[HISS] GaAl4N5 (I-4) (remark: doubtful): electron effective mass = 0.37 electron masses
[r2SCAN meta-GGA] CsZn4P2As (P4/mmm): electron effective mass = 0.22 electron masses
[GGA-PBEsol] In2SnTeO8 (Cmmm): electron effective mass = 0.18 electron masses
[SOGGA] InAl4P5 (R3m): electron effective mass = 0.33 electron masses
[GGA-PBEsol] YInGaAlP4 (Pm): electron effective mass = 0.18 electron masses
[r2SCAN meta-GGA] Be3HgZn2Te6 (P3m1): electron effective mass = 0.38 electron masses
[OFR2] La5YO9 (P31m): electron effective mass = 1.22 electron masses
[GGA-PBEsol] GeSi3 (P-4m2), at 1.5 GPa (remark: doubtful: the gap is so narrow that the bands may be inverted): electron effective mass = 0.29 electron masses
[r2SCAN meta-GGA] Sc2InAlN4 (Pm): electron effective mass = 0.27 electron masses
[r2SCAN meta-GGA] BaSrBi2O2Se3 (Cm) (remark: doubtful): electron effective mass = 0.35 electron masses
[r2SCAN meta-GGA] VInPF6 (P3) (remark: doubtful): electron effective mass = 1.75 electron masses
[GGA-PBEsol] Cs3KH3Br (Pmmm): electron effective mass = 0.63 electron masses
[GGA-PBEsol] BeZn3S4 (I-42m): electron effective mass = 0.22 electron masses
[r²SCAN+D4] Rb2Mg2H4ClF (I4/mmm): electron effective mass = 0.40 electron masses
[vdW-DF] AuTaF6 (P42/mcm): electron effective mass = 0.68 electron masses
[r2SCAN meta-GGA] SrZrRhAl (F-43m): electron effective mass = 0.25 electron masses
[vdW-DF-cx] K4NaLi3S2Se2 (Fmm2): electron effective mass = 0.29 electron masses
[r2SCAN meta-GGA] wolframite-type gallium orthotantalate: electron effective mass = 0.92 electron masses
[vdW-DF2] MgZnCdSSe2 (Cc): electron effective mass = 0.13 electron masses
[HSE12s] RbLiI2O6 (Pm): electron effective mass = 0.74 electron masses
[r²SCAN+D3(BJ)-ATM] LaZrSbO6 (P312): electron effective mass = 0.59 electron masses
[vdW-DF-C09] Ba5SrSSe3Te2 (Cm) (remark: doubtful): electron effective mass = 0.37 electron masses
[r2SCAN meta-GGA] CsFeF6 (R-3m) (remark: doubtful): electron effective mass = 6.63 electron masses
[GGA-PBEsol] Cs2Mg2SbBi (P4mm): electron effective mass = 0.28 electron masses